DFT results

DFT (r2SCAN) run on Co5Zn4 [I4/mmm, #139] finished: Re(ε) at 633 nm = -6.5, ε_2 at 633 nm = 17
r²SCAN+U run on KSr2NpO5 [Immm, #71] finished: cell volume per atom = 18 A^3/atom